| compound | space group | method | remark | bulk modulus B0 [GPa] |
|---|---|---|---|---|
| tetragonal Ti2NbMo5 | I4/mmm | PET-OMAD-S (machine-learned potential) | - | 197 |
| In2AlTeSe2 | Cm | MACE-MPA-0+D3(BJ) (machine-learned potential) | - | 26 |
| tetragonal ordered CdGe0.5Si0.5P2 | I-4 | DFT (r2SCAN) | - | 79 |
| Cd2GeSe4 | I-42m | PET-MAD-S 1.6 (machine-learned potential) | - | 29 |
| AgAuTa2S6 | C2/m | MACE-MPA-0 (machine-learned potential) | - | 79 |
| monoclinic Ru3Co3Ni2Al4 | P2/m | SevenNet-l3i5 (machine-learned potential) | - | 201 |
| tetragonal NbRuN | P4/nmm | PET-OMat-S (machine-learned potential) | - | 274 |
| hexagonal La6InPbGe | P-6 | hybrid DFT (HSE06) | - | 45 |
| orthorhombic TaMoCo5Pt | Amm2 | EAM (force field) | doubtful: it relaxed to a cell whose proportions differ from the given one's by over 8% | 170 |
| tetragonal Sc2AgGa2 | P4/mbm | MACE-MPA-0 (machine-learned potential) | - | 77 |
| tetragonal Ca2Ir4InGe3 | P-4m2 | HSEsol | - | 153 |
| Ti4Ni3PtGe4 | P-43m | hybrid DFT (HSE06) | - | 166 |
| InAl2GaBP5 | Cm | PET-OMat-S (machine-learned potential) | - | 80 |
| monoclinic Mg2TeO5 | C2/c | MACE-MPA-0 (machine-learned potential) | - | 127 |
| monoclinic Pt10NiPd | Cm | DFT-PBEsol | - | 269 |
| YScAsTe | R3m | DFT-PBEsol | - | 77 |
| Cs3Ag3As2 | R-3m | PET-OMat-S+D3(BJ) (machine-learned potential) | - | 19 |
| monoclinic ordered Cd0.8Hg0.2Te | Cm | DFT-PBEsol | - | 41 |
| rhombohedral Zn2Al3MnS8 | R-3m | PET-OMat-S (machine-learned potential) | - | 79 |
| monoclinic MnAu6Cd2 | C2/m | PET-OMat-S (machine-learned potential) | not the ground state | 106 |
| PdIn2 | I4/mcm | MACE-MPA-0 (machine-learned potential) | - | 67 |
| Mg3Y2Cu | P63/mmc | SevenNet-0 (machine-learned potential) | - | 46 |
| trigonal TaNb2VC2 | P3m1 | MACE-MPA-0 (machine-learned potential) | - | 246 |
| AgCuSb | P4/nmm | vdW-DF3-opt2 | - | 87 |
| monoclinic TaV5C4 | C2/m | DFT-PBEsol | - | 248 |
| BaSrTiSnO6 | F-43m | rigid-ion Morse (force field) | - | 160 |
| rhombohedral YSc3Ni4 | R-3m | PET-OMat-S (machine-learned potential) | - | 90 |
| V3Nb2Cr2 | C2/m | MACE-MPA-0 (machine-learned potential) | - | 195 |
| orthorhombic Na2LiBa3SbBi2 | Amm2 | DFT (r2SCAN) | - | 27 |
| VMo4 | C2/m | DFT-PBEsol | - | 267 |
| hexagonal Sc6PtSeS | P-6 | SevenNet-0 (machine-learned potential) | - | 100 |
| tetragonal Ir2PtNiAl4 | P4mm | MACE-MPA-0 (machine-learned potential) | - | 219 |